Task: estimate the revPBE result for the (010) surface of Na2MnCl4 (Pbam) (5.9 Å film) (remark: doubtful: it includes the strain energy of another functional's geometry).
Answer: surface energy per unit area 0.21 J m-2

Task: estimate the rSCAN result for the (110) facet of cubic Cu (copper) (No. 225) (d_slab = 7.6 Å) (remark: doubtful: it includes the strain energy of another functional's geometry).
Answer: surface energy per unit area 1.81 J m-2
Experiment gives Cu (Fm-3m) a mean surface energy of 1.725 J/m² (crystal-vapour).

Task: estimate the PBE result for orthorhombic Ni2InSb (100) (No. 31) (d_slab = 3.8 Å).
Answer: surface energy per unit area 0.98 J m-2

Q: What does MACE-MPA-0 (machine-learned potential) give for tetragonal CrZrN2 (110) (No. 123) (d_slab = 6.6 Å)?
A: The surface energy per unit area is 1.11 J m-2.